At the HSE06 hybrid DFT level, a V_O–N pair near the Al2O3/In0.5Ga0.5As(001) heterointerface, cation-terminated substrate (d = 0.1 Å into In0.5Ga0.5As, measured from interface 1 (Al2O3 on the upper, cation-terminated (001) face of In0.5Ga0.5As)) (remark: one site in one model; includes a wider rearrangement of the stack; not checked against measurements) shows a final-minus-initial energy of the passivation reaction, exchanging atoms with molecular N2, at E_F = E_v + E_g/2 of In0.5Ga0.5As of 0.91 eV and a reaction energy of passivation by NH3 with 3/2 H2 released (negative if exothermic), E_F at mid-gap of In0.5Ga0.5As of 2.03 eV.
According to HISS, a regular Si-Si bond with an added N atom near the Si4O5N2/Si(001) interface (in the silicon, 1.0 Å away from interface 1) (remark: one site in one model; not checked against measurements) has a ΔE_pass (molecular N2 reference, E_F at Si midgap, negative if exothermic) of -0.42 eV and a passivation energy with NH3, releasing 3/2 H2 (negative if exothermic, Fermi level at Si midgap) of 0.81 eV.
At the HISS level, a regular Si-Si bond with an added N atom near the SiO2/Si(001) interface (in the amorphous SiO2, 0.2 Å away from interface 2) (remark: one site in one model; the defect moves or rebonds away from this site; not checked against measurements) shows a ΔE_pass (molecular N2 reference, E_F at Si midgap, negative if exothermic) of -0.41 eV and a passivation energy with NH3, releasing 3/2 H2 (negative if exothermic, Fermi level at Si midgap) of 0.82 eV.
According to HISS, the oxygen-vacancy–nitrogen complex near the interface of SiO2-capped polar GaN (amorphous SiO2 on GaN(0001) (Ga face), interface no. 1, 0.7 Å from the interface into the SiO2) (remark: one site in one model; not checked against measurements) has a final-minus-initial energy of the passivation reaction, exchanging atoms with molecular N2, at E_F = E_v + E_g/2 of GaN of 0.01 eV and a reaction energy of passivation by NH3 with 3/2 H2 released (negative if exothermic), E_F at mid-gap of GaN of 1.24 eV.
At the HISS level, an O vacancy with added N near the interface of nitrided SiO2 on the polar faces of 4H-SiC (0.9 Å from interface 1 on the nitrided amorphous SiO2 side, Si face (0001) of 4H-SiC) (remark: one site in one model; not checked against measurements) shows an energy of the passivation reaction with atoms taken from or returned to N2 molecules, for a Fermi level in the middle of the 4H-SiC band gap (negative when exothermic) of -0.50 eV and a reaction energy of passivation by NH3 with 3/2 H2 released (negative if exothermic), E_F at mid-gap of 4H-SiC of 0.73 eV.
According to r2SCAN meta-GGA, V_O with added N near the a-Al2O3/a-InGaZnO4 interface (in the amorphous InGaZnO4, 0.2 Å away from interface 1) (remark: one site in one model; a lower structure may be missing; the defect moves or rebonds away from this site; includes a wider rearrangement of the stack; its depth differs with its charge; not checked against measurements) has a passivation reaction energy referenced to N2 molecules, with the Fermi level at mid-gap of amorphous InGaZnO4 (negative = exothermic) of 0.12 eV and a ΔE of the reaction defect + NH3 → passivated defect + 3/2 H2 at E_F = midgap of amorphous InGaZnO4 (ΔE < 0 exothermic) of 1.11 eV.
According to HSE06 hybrid DFT, the N-decorated V_O near the interface between the (100) face of orthorhombic Hf0.5Zr0.5O2 and amorphous Al2O3 (in the amorphous Al2O3, 0.7 Å away from interface 1) (remark: one site in one model; a lower structure may be missing; not checked against measurements) has a passivation energy ΔE_pass relative to gas-phase N2 (negative = exothermic), E_F at midgap of orthorhombic Hf0.5Zr0.5O2 of 2.37 eV and a passivation reaction energy (negative if exothermic) from NH3, releasing 3/2 H2 (Fermi level at mid-gap of orthorhombic Hf0.5Zr0.5O2) of 3.48 eV.